DFT results

With RPA@PBEsol//r2SCAN+rVV10, we obtain for AlMe3 adsorbed on θ-TaN(0001), with a full layer of NH in the places of the next N (coverage 1.12 per nm², intact) (remark: not checked against measurements; an idealized termination; counts from the monomer, though the vapour can be largely dimers) an adsorption energy, defined as E(adsorbate/surface) − E(surface) − E(free adsorbate) of -0.63 eV.

Calculations on the gas-phase ion-pair formation e⁻ + MoH2F3 → MoH2F2⁺ (rearranged) + F⁻ + e⁻ with PBE0-D3(BJ)//ωB97X-D3(BJ) (remark: not checked against measurements) yield a thermochemical threshold at 0 K of 10.06 eV.

With HSE06 on r2SCAN geometries, we obtain for an O atom (bonded to 1 In and 3 Zn; 2.77 Å from the defect) at an O vacancy (charge +2; the missing O was bonded to 4 In; nearest metals In at 2.1 Å, In at 2.3 Å, In at 2.6 Å, In at 2.7 Å and Zn at 3.0 Å) in amorphous ternary oxide containing indium and zinc in a mole ratio of 1 to 1 (remark: such values missed their lab check; a learned potential made the glass; includes a lasting rearrangement of the glass) an oxygen-17 quadrupolar coupling C_Q of -4.42 MHz.

Calculations on Tl solute atom at an Ge lattice site, coherent TB on (111), in germanium (Ge) [Fd-3m, #227] (q = -1) with PBEsol on rescaled r2SCAN geometries (VASP) (remark: not checked against measurements) yield a segregation energy at the site closest to the fault plane (negative = bound) of -0.024 eV.

Calculations on V_Au in AuAl [P21/m, #11] (unit cell angle β = 92°) with r2SCAN + transition-state theory with r2SCAN vibrations (remark: this method missed its lab check on diffusion in compounds; a lower path may exist; the path runs obliquely to this direction) yield a common logarithm of the defect's diffusion coefficient, in cm²·s⁻¹, at 300 °C across (100) of -12.7.

With RPBE ΔSCF on r2SCAN+rVV10 geometries, we obtain for a surface Ti atom (bonded to H and 8 Si; 0.1 Å below the adsorbate-free surface's top heavy atom) beside reacted HCl (split into Cl (on Ti) and H (on Si and Ti)) on bare C54-phase TiSi2(001) (adsorbed at an areal density of 0.64/nm²) (remark: its lab check passed, but had no case like this; the thin slab distorts; the surface is metastable, as it has a lower form; includes a rearrangement of the slab; other products may be lower) a Ti 2p3/2 chemical shift referenced to the substrate's own Ti 2p3/2 line of 0.46 eV.

Calculations on an O atom (bonded to 2 In and 1 Ga; 3.59 Å from the defect) at interstitial H (charge -1; as a hydroxyl; nearest metals Ga at 2.5 Å, Ga at 2.5 Å, Ga at 2.7 Å, Ga at 3.0 Å and Ga at 3.1 Å) in amorphous ternary oxide containing indium and gallium in a mole ratio of 1 to 5 with HSE06 on r2SCAN geometries (remark: such values missed their lab check; a learned potential made the glass; metals trap two of the electrons, and in HSE06 such forms are almost never as stable as charge +1; includes a lasting rearrangement of the glass) yield an oxygen-17 quadrupolar coupling C_Q of 4.96 MHz.

With ωB97X-D3(BJ), we obtain for gaseous PF4 (name: phosphorus tetrafluoride) a vibrational zero-point energy of 0.324 eV, a minimum harmonic frequency ω_min of 237 cm⁻¹ and a highest normal-mode frequency (harmonic) of 950 cm⁻¹.